{"formula": "isolated Ta atom on H–Si(111) with one H bonded to every outermost Si atom", "case": "including reactive configurations with the surface", "xc": "DFT (PBEsol)", "remark": "the same calculation in r2SCAN+rVV10 missed its lab check; it reacts with the surface, and a lower structure may well be missing", "binding energy against the free atom (positive if bound) [eV]": 5.74}
{"formula": "single W adatom on Si0.5Ge0.5(100)-(2×1), with one H on each dimer atom", "case": "including reactive configurations with the surface", "xc": "r2SCAN+rVV10", "remark": "this method missed its lab check; it reacts with the surface, and a lower structure may well be missing", "binding energy against the free atom (positive if bound) [eV]": 4.13}
{"formula": "a single Co adatom on bare θ-TaN(0001), ending in Ta", "case": "unreacted with the surface", "xc": "RPBE", "remark": "the same calculation in r2SCAN+rVV10 missed its lab check", "binding energy against the free atom (positive if bound) [eV]": 4.43}
{"formula": "single Mo adatom on Ru(0001), with a quarter layer of O in hcp hollows (2×2)", "case": "adsorbed without reacting with the surface", "xc": "r2SCAN+rVV10", "remark": "this method missed its lab check; rests on an intact structure that is metastable against reacting with the surface; the slab's magnetism may be an artefact", "binding energy against the free atom (positive if bound) [eV]": 3.70}
{"formula": "single Mo adatom on chlorinated monoclinic HfO2(-111), with 2.3 terminal Cl and 6.9 bridging Cl per nm²", "case": "including reactive configurations with the surface", "xc": "r2SCAN+rVV10", "remark": "this method missed its lab check; it reacts with the surface, and a lower structure may well be missing", "binding energy against the free atom (positive if bound) [eV]": 1.57}
{"formula": "lone W ad-atom on Rh(111)", "case": "adsorbed without reacting with the surface", "xc": "DFT (PBEsol)", "remark": "the same calculation in r2SCAN+rVV10 missed its lab check", "binding energy against the free atom (positive if bound) [eV]": 7.27}
{"formula": "single Pt adatom on bare Ti-terminated TiN(111)", "case": "adsorbed without reacting with the surface", "xc": "RPBE", "remark": "the same calculation in r2SCAN+rVV10 missed its lab check; the slab's magnetism may be an artefact", "binding energy against the free atom (positive if bound) [eV]": 6.17}
{"formula": "a single W adatom on a free monolayer of MoS2, with one top S in 16 missing", "case": "unreacted with the surface", "xc": "HSE06+D3(BJ)//r2SCAN+rVV10", "remark": "the same calculation in r2SCAN+rVV10 missed its lab check", "binding energy against the free atom (positive if bound) [eV]": 5.13}
{"formula": "single Mo adatom on α-cristobalite SiO2(101) with 4.9 Si-H per nm²", "case": "adsorbed without reacting with the surface", "xc": "r2SCAN+rVV10", "remark": "this method missed its lab check; rests on an intact structure that is metastable against reacting with the surface", "binding energy against the free atom (positive if bound) [eV]": 0.24}
{"formula": "a single Ag adatom on bare β-Si3N4(0001)", "case": "unreacted with the surface", "xc": "r2SCAN+rVV10", "remark": "this method missed its lab check; the surface is metastable, as it has a lower form", "binding energy against the free atom (positive if bound) [eV]": 2.51}
{"formula": "a single Pt adatom on hydroxylated α-Al2O3(0001), with 15.3 bridging OH per nm²", "case": "unreacted with the surface", "xc": "r2SCAN+rVV10", "remark": "this method missed its lab check", "binding energy against the free atom (positive if bound) [eV]": 1.98}
{"formula": "a single Ru adatom on bare wurtzite ZnO(10-10)", "case": "unreacted with the surface", "xc": "DFT (PBEsol)", "remark": "the same calculation in r2SCAN+rVV10 missed its lab check; rests on an intact structure that is metastable against reacting with the surface", "binding energy against the free atom (positive if bound) [eV]": 2.51}
{"formula": "a single Mn adatom on W(110)", "case": "unreacted with the surface", "xc": "RPBE", "remark": "the same calculation in r2SCAN+rVV10 missed its lab check", "binding energy against the free atom (positive if bound) [eV]": 3.05}
{"formula": "single Al adatom supported on a WSe2 monolayer sheet", "case": "adsorbed without reacting with the surface", "xc": "HSE06+D3(BJ)//r2SCAN+rVV10", "remark": "the same calculation in r2SCAN+rVV10 missed its lab check; the program warned about an electronic state", "binding energy against the free atom (positive if bound) [eV]": 1.18}
{"formula": "lone Rh ad-atom on Mo(110)", "case": "adsorbed without reacting with the surface", "xc": "RPBE", "remark": "the same calculation in r2SCAN+rVV10 missed its lab check", "binding energy against the free atom (positive if bound) [eV]": 5.45}
{"formula": "single Al adatom on monolayer h-BN", "case": "adsorbed without reacting with the surface", "xc": "HSE06+D3(BJ)//r2SCAN+rVV10", "remark": "the same calculation in r2SCAN+rVV10 missed its lab check", "binding energy against the free atom (positive if bound) [eV]": 0.43}